Calculated properties

At the r2SCAN with HSE06 band edges level, an As_O center in anatase (TiO₂) (best-case growth conditions for incorporation, μ_As = 0 eV and μ_O = -3.94 eV with the elemental standard states as zero) (remark: not checked against measurements) shows a formation energy in the +5 charge state with the Fermi level at the valence band maximum of -12.84 eV, a formation energy in the +3 charge state with the Fermi level at the valence band maximum of -5.95 eV, a formation energy in the +2 charge state with the Fermi level at the valence band maximum of -2.46 eV, a formation energy in the +1 charge state with the Fermi level at the valence band maximum of 0.33 eV and a formation energy in the -1 charge state with the Fermi level at the valence band maximum of 6.85 eV.
According to r2SCAN with HSE06 band edges, a C_O center in B-Ta₂O₅ (8f site coordinated to 2 Ta atoms, average bond length 1.92 Å, growth conditions giving the lowest formation energy, with C and O chemical potentials of 0 and -3.78 eV referenced to the elemental phases) (remark: not checked against measurements) has a formation energy in the +4 charge state with the Fermi level at the valence band maximum of -8.24 eV, a formation energy in the +3 charge state with the Fermi level at the valence band maximum of -5.02 eV, a formation energy in the +2 charge state with the Fermi level at the valence band maximum of -2.34 eV, a formation energy in the +1 charge state with the Fermi level at the valence band maximum of 0.90 eV, a formation energy in the -1 charge state with the Fermi level at the valence band maximum of 7.48 eV and a formation energy in the -2 charge state with the Fermi level at the valence band maximum of 10.63 eV.